Relaxed structures from a DFT study of an adlayer of C2H5 on Al/Cu-terminated θ-CuAl2(101)

They can include metastable forms and reference structures, such as a clean host or a free molecule. Learned potentials proposed many of the starting structures, and made any amorphous part.

A slab (Al48C28Cu24H70), relaxed in rev-vdW-DF2 with the first 30 atoms held:
170
Lattice="12.0884 0 0 -3.0221 11.6434 0 0 0 25" pbc="T T F"
Al 3.979 2.763 6
Al 10.023 2.763 6
Al 0.957 6.644 6
Al 7.001 6.644 6
Al -2.065 10.525 6
Al 3.979 10.525 6
Cu 0 1.254 6.348
Cu 6.044 1.254 6.348
Cu 3.022 5.135 6.348
Cu 9.066 5.135 6.348
Cu 0 9.016 6.348
Cu 6.044 9.016 6.348
Al 0.957 3.626 6.696
Al 7.001 3.626 6.696
Al 3.979 7.507 6.696
Al 10.023 7.507 6.696
Al 0.957 11.388 6.696
Al 7.001 11.388 6.696
Al 2.065 1.235 7.896
Al 8.11 1.235 7.896
Al -0.957 5.116 7.896
Al 5.088 5.116 7.896
Al 2.065 8.997 7.896
Al 8.11 8.997 7.896
Cu 3.022 3.607 8.244
Cu 9.066 3.607 8.244
Cu 0 7.488 8.244
Cu 6.044 7.488 8.244
Cu 3.022 11.369 8.244
Cu 9.066 11.369 8.244
Al 1.932 5.864 8.522
Al 7.938 5.891 8.526
Al -0.947 9.902 8.53
Al 4.981 2.022 8.588
Al 11.033 2.05 8.607
Al 5.132 9.944 8.566
Al 3.911 7.472 9.392
Al 9.949 7.438 9.456
Al 0.962 3.517 9.624
Al 6.954 3.553 9.591
Al 1.069 11.312 9.891
Al 7.079 11.351 9.94
Cu -0.217 5.946 10.149
Cu 9.069 9.703 10.223
Cu 3.094 9.802 10.214
Cu 2.972 1.915 10.315
Cu 8.954 2.08 10.271
Cu 5.727 6.007 10.289
Al 1.26 7.943 10.378
Al 0.872 0.474 10.463
Al 6.891 0.645 10.54
Al 7.129 7.991 10.498
Al 3.666 4.309 10.562
Al 9.53 4.734 10.624
Al -0.853 9.417 11.25
Al 5.21 9.874 11.408
Cu -0.378 4.082 11.591
Al 10.957 1.803 11.66
Cu 5.84 4.135 11.667
Cu 3.474 7.838 11.681
Al 1.613 5.649 11.848
Cu 9.335 7.602 11.805
Cu 2.817 0.056 12.018
Al 4.973 1.859 12.021
Al 1.621 9.812 12.248
Al 1.695 2.815 12.3
Al 7.87 3.077 12.348
Al 7.724 9.755 12.324
Cu 9.137 0.309 12.392
Al 7.417 5.956 12.435
Al 4.316 5.729 12.764
Al 10.337 5.608 13.125
H -2.303 11.375 13.134
H 6.832 0.085 13.289
H 4.184 10.053 13.265
H 0.011 6.641 13.427
H -1.588 9.826 13.376
H 11.553 0.949 13.52
H 10.565 2.406 13.539
C -1.384 10.903 13.505
C 1.085 6.46 13.613
H 1.465 7.491 13.6
H 3.276 8.46 13.597
C 4.62 11.031 13.553
H 3.726 0.52 13.726
C 10.53 1.309 13.743
C 3.91 7.56 13.679
H 9.248 8.338 13.652
H 5.735 8.723 13.81
C 4.326 1.434 13.897
H 3.556 2.212 13.936
H 6.684 1.913 13.988
C 9.84 7.449 13.953
H 1.182 1.415 14.125
H 8.364 1.578 14.195
C 7.644 2.395 14.227
C 1.332 2.489 14.271
H 0.318 2.89 14.251
H 5.011 3.779 14.276
H 3.307 4.085 14.28
H 5.916 7.08 14.345
C 5.214 7.915 14.337
C 1.687 9.968 14.261
C 7.778 10.056 14.297
H 6.874 10.665 14.281
H 8.578 10.794 14.311
H 2.312 10.865 14.292
C 4.278 4.582 14.432
H 6.515 4.914 14.438
H 8.215 4.856 14.448
H 3.303 6.954 14.36
H -0.382 8.479 14.426
H 0.673 10.357 14.357
C 7.387 5.573 14.475
H 9.077 6.896 14.507
H 9.662 3.768 14.617
H -0.719 3.881 14.63
C 10.476 4.486 14.788
C -1.171 7.907 14.921
H 0.769 4.869 15.01
C 1.303 5.813 14.956
C -1.206 11.16 15.014
H 2.35 5.586 15.133
C 4.8 10.979 15.074
H 2.468 0.361 15.24
C 4.916 1.304 15.308
C 10.459 1.277 15.285
H 5.881 0.797 15.354
H -0.71 7.058 15.426
H 5.05 8.225 15.382
H 5.501 10.214 15.41
H 8.159 0.285 15.492
C 1.955 9.166 15.536
H -0.792 10.294 15.54
H -2.173 11.373 15.502
H 2.98 8.788 15.631
C 7.819 9.345 15.638
H 3.847 10.739 15.567
H 10.349 0.273 15.697
H 11.391 1.695 15.698
H 9.649 1.891 15.682
C 1.873 2.679 15.691
C 7.545 2.896 15.665
H 1.282 8.313 15.652
H -1.599 8.537 15.715
H 5.056 2.291 15.765
H 2.937 2.46 15.804
H 6.651 3.499 15.841
H 0.984 6.43 15.81
H 6.984 8.663 15.792
H 8.738 8.784 15.812
C 4.375 5.085 15.884
C 7.417 6.189 15.886
H 4.239 0.74 15.972
H 8.399 3.495 15.997
H 4.142 6.153 16.022
H 1.714 3.69 16.075
H 6.517 6.756 16.136
H 8.265 6.851 16.076
H 5.378 4.937 16.294
C 10.476 4.908 16.265
H 1.339 2 16.381
H 7.476 2.036 16.357
H 1.784 9.826 16.408
H 7.765 10.099 16.448
H 3.688 4.53 16.544
H 9.764 5.701 16.51
H -0.622 5.253 16.588
H 7.488 5.379 16.631
H 10.23 4.044 16.908
